Calculated properties

r2SCAN meta-GGA gives NiPd3AuHgAl3 [Amm2] a theoretical density of 10.65 g/cm^3, an energy relative to competing phases of 29 meV/atom, a cohesion energy of 4.13 eV per atom and an electronic density of states at the Fermi level N(E<sub>F</sub>) of 0.35 per eV per atom.
r2SCAN+rVV10 predicts that HfNCl (hafnium nitride chloride) [R-3m] has a theoretical density of 7.47 g/cm^3, an energy relative to competing phases of -158 meV/atom and a cohesion energy of 6.48 eV per atom.
r2SCAN meta-GGA predicts that BaAl2C2 [P-3m1] has a theoretical density of 4.68 g/cm^3, an energy relative to competing phases of 141 meV/atom and a cohesion energy of 4.97 eV per atom.
r2SCAN+rVV10 gives Ba<sub>2</sub>C<sub>12</sub>K<sub>3</sub>La<sub>3</sub>Pt<sub>4</sub>Zn<sub>4</sub> [P3m1] a theoretical density of 5.77 g/cm^3, an energy relative to competing phases of 40 meV/atom, a cohesion energy of 5.54 eV per atom and an electronic density of states at the Fermi level N(E<sub>F</sub>) of 0.39 per eV per atom.
r2SCAN meta-GGA predicts that half-Heusler FeSbTa has a theoretical density of 11.51 g/cm^3, an energy relative to competing phases of -55 meV/atom and a cohesion energy of 5.24 eV per atom.
r2SCAN meta-GGA gives Y3ScTi4O14 [C2/c] a theoretical density of 4.80 g/cm^3 and a cohesion energy of 7.01 eV per atom.
r2SCAN meta-GGA predicts that Ni<sub>3</sub>O<sub>20</sub>Ta<sub>7</sub> [P-1] has a theoretical density of 8.70 g/cm^3, an energy relative to competing phases of 40 meV/atom and a cohesion energy of 6.92 eV per atom.
r2SCAN+rVV10 predicts that As<sub>3</sub>Ca<sub>3</sub>Mg<sub>2</sub> [P6<sub>3</sub>/mcm] has a theoretical density of 3.52 g/cm^3, an energy relative to competing phases of 205 meV/atom, a cohesion energy of 3.42 eV per atom and an electronic density of states at the Fermi level N(E<sub>F</sub>) of 0.10 per eV per atom.
r2SCAN meta-GGA predicts that GaO<sub>4</sub>V<sub>2</sub> spinel [Fd-3m] has a theoretical density of 5.36 g/cm^3, an energy relative to competing phases of -24 meV/atom, a cohesion energy of 5.79 eV per atom and an electronic density of states at the Fermi level N(E<sub>F</sub>) of 0.17 per eV per atom.
r2SCAN+rVV10 predicts that AsB<sub>2</sub>P [P3m1] has a theoretical density of 4.20 g/cm^3, an energy relative to competing phases of 43 meV/atom and a cohesion energy of 5.06 eV per atom.
r2SCAN-L gives Cu<sub>2</sub>NbNi<sub>2</sub> [Cmcm] a theoretical density of 8.97 g/cm^3 and an electronic density of states at the Fermi level N(E<sub>F</sub>) of 0.68 per eV per atom.
r2SCAN meta-GGA predicts that ZnTa2O6 [P321] has a theoretical density of 8.39 g/cm^3, an energy relative to competing phases of 37 meV/atom and a cohesion energy of 6.58 eV per atom.
r2SCAN meta-GGA gives Y4Pt2N [Pbam] a theoretical density of 7.96 g/cm^3, an energy relative to competing phases of 190 meV/atom, a cohesion energy of 5.85 eV per atom and an electronic density of states at the Fermi level N(E<sub>F</sub>) of 0.69 per eV per atom.
r2SCAN+rVV10 gives Np<sub>2</sub>Te<sub>3</sub> (neptunium sesquitelluride) [R-3m] a theoretical density of 7.73 g/cm^3, an energy relative to competing phases of 135 meV/atom and a cohesion energy of 4.72 eV per atom.
r2SCAN meta-GGA predicts that Ni<sub>2</sub>PdTa [P2<sub>1</sub>/m] has a theoretical density of 12.76 g/cm^3, an energy relative to competing phases of 55 meV/atom, a cohesion energy of 5.67 eV per atom and an electronic density of states at the Fermi level N(E<sub>F</sub>) of 0.33 per eV per atom.
r2SCAN+rVV10 gives KGaO<sub>2</sub> (potassium metagallate) [R-3m] a theoretical density of 4.90 g/cm^3 and a cohesion energy of 4.38 eV per atom. Experimentally, KGaO2 (Pbca) has a density of 3.78 g/cm³.
r2SCAN+rVV10 gives AsTe [Fm-3m] a theoretical density of 6.63 g/cm^3, an energy relative to competing phases of 125 meV/atom, a cohesion energy of 2.66 eV per atom and an electronic density of states at the Fermi level N(E<sub>F</sub>) of 0.48 per eV per atom.
r2SCAN meta-GGA gives Co<sub>3</sub>FeSi<sub>8</sub> [Pm-3m] a theoretical density of 5.03 g/cm^3, a cohesion energy of 5.00 eV per atom and an electronic density of states at the Fermi level N(E<sub>F</sub>) of 0.495 per eV per atom.
r2SCAN meta-GGA gives ReW [C2/m] a theoretical density of 19.98 g/cm^3, a cohesion energy of 7.67 eV per atom and an electronic density of states at the Fermi level N(E<sub>F</sub>) of 0.537 per eV per atom.
r2SCAN+rVV10 predicts that GeHf<sub>3</sub>N<sub>2</sub> [P6<sub>3</sub>/mmc] has a theoretical density of 12.76 g/cm^3, an energy relative to competing phases of 97 meV/atom, a cohesion energy of 7.10 eV per atom and an electronic density of states at the Fermi level N(E<sub>F</sub>) of 0.27 per eV per atom.
r2SCAN meta-GGA predicts that ordered Ge<sub>0.125</sub>Si<sub>0.875</sub>C [P6<sub>3</sub>mc] has a theoretical density of 3.60 g/cm^3, an energy relative to competing phases of 51 meV/atom and a cohesion energy of 6.30 eV per atom.
r2SCAN+rVV10 predicts that VO<sub>2</sub>F (vanadium dioxyfluoride) [P2<sub>1</sub>/c] has a theoretical density of 3.18 g/cm^3 and a cohesion energy of 5.54 eV per atom.
r2SCAN meta-GGA predicts that La<sub>2</sub>NTe [P4/nmm] has a theoretical density of 6.51 g/cm^3, an energy relative to competing phases of -28 meV/atom, a cohesion energy of 5.45 eV per atom and an electronic density of states at the Fermi level N(E<sub>F</sub>) of 0.46 per eV per atom.
r2SCAN+D4 predicts that Te<sub>7</sub>Ti<sub>3</sub> [Pmmn] has a theoretical density of 6.03 g/cm^3 and an electronic density of states at the Fermi level N(E<sub>F</sub>) of 0.38 per eV per atom.